Simulation summary

PdTl2Br2Cl4 (space group I4/mmm) | DFT-r2SCAN | heat of formation: -0.87 eV/atom
Y3Pt (space group Pnma) | SOGGA (remark: doubtful: it includes the strain energy of another functional's geometry) | heat of formation: -0.64 eV/atom
ThPt2 (space group I4/mmm) | PET-MAD-S 1.6 (machine-learned potential) | heat of formation: -1.34 eV/atom
ZrSn2Se6 (space group P-31m), sheet, 1 layer | rVV10 | heat of formation: -0.47 eV/atom
MgTiN2 (space group R-3m) | MACE-MPA-0 (machine-learned potential) | heat of formation: -1.38 eV/atom
ordered MgHfSb0.25As0.75 (space group Amm2) | DFT-HSE06 | heat of formation: -0.58 eV/atom
TiCoGe (space group Pnma) | BEEF-vdW (remark: doubtful: it includes the strain energy of another functional's geometry) | heat of formation: -0.55 eV/atom
ordered ZnAs0.25P1.75 (space group P1) | DFT-HSE06 (remark: doubtful: it includes the strain energy of another functional's geometry) | heat of formation: -0.29 eV/atom